VN in P-6m2, #187, Ag<sub>i</sub> migration by DFT-r2SCAN => Bader charge of Ag in the lowest-energy configuration 0.35 e, Ag magnetic moment in the lowest-energy configuration 0 μB, relaxation volume Ω<sub>rel</sub> of the lowest-energy state 24.6 Å³, nearest silver-nitrogen separation in the lowest-energy state 1.98 Å, nearest silver-vanadium separation in the lowest-energy state 2.18 Å
isolated Ag atom dissolved in bond-switching-generated amorphous SiO<sub>2</sub> of standard density, charge +2 e, most stable site in each amorphous cell, cell-averaged by DFT-r2SCAN (remark: the glass is a bond-switching model) => Bader partial charge of silver 0.98 e, net spin moment 1 μB
interstitially incorporated Ag in amorphous HfO<sub>2</sub>, defect charge +1, ensemble average over cells by DFT-r2SCAN (remark: a learned potential made the glass) => Q<sub>Bader</sub>(Ag) at the initial minimum of the migration path 0.62 e, net magnetic moment (spin) before the hop 0.0 μB, first-neighbor distance of Ag at the starting point of the migration path 2.17 Å, deformation energy of the glass, initial site of the hop 0.36 eV
amorphous TiB<sub>2</sub> with one Ti atom replaced by Ag, site-averaged by DFT-r2SCAN (remark: a learned potential made the glass) => Bader partial charge of silver -0.06 e, Bader volume of Ag 15.5 Å³, magnetic moment of Ag 0 μB, distance between Ag and the closest atom 2.27 Å